Computed values

* orthorhombic In2Ga3P3O3 (space group Pmm2, No. 25): DFT (PBEsol) cell volume per atom 20.4 Å3/atom
* cubic Sc2SnSe4 (space group Fd-3m, No. 227): PET-MAD-S 1.6 (machine-learned potential) cell volume per atom 27.5 Å3/atom
* hexagonal LaCu2Al3 (space group P6/mmm, No. 191): DFT (PBEsol) cell volume per atom 17.3 Å3/atom
* YScSbAsO8 (space group I-4m2): r2SCAN+D3(BJ)-ATM+SOC cell volume per atom 13.0 Å3/atom
* Al4AuCu (space group I422): SOGGA11 cell volume per atom 16.7 Å3/atom
* monoclinic CsRbGe2F6 (space group Pm, No. 6): hybrid DFT (HSE06) cell volume per atom 22.6 Å3/atom
* tetragonal CdNbPt2 (space group P4/mmm, No. 123): DFT (r2SCAN) cell volume per atom 16.6 Å3/atom
* rhombohedral Ba2ScBiO6 (space group R-3, No. 148): SevenNet-0 (machine-learned potential) cell volume per atom 15.3 Å3/atom
* Sc2In2C (space group R-3m): DFT (r2SCAN) cell volume per atom 20.2 Å3/atom
* Ca2ScRuO6 (space group Fm-3m): rSCAN (remark: not the ground state) cell volume per atom 12.3 Å3/atom
* orthorhombic Zr2P2TeSe (space group Imm2, No. 44): hybrid DFT (HSE06) cell volume per atom 20.1 Å3/atom
* rhombohedral Zr2VW (space group R-3m, No. 166): DFT (r2SCAN) cell volume per atom 18.9 Å3/atom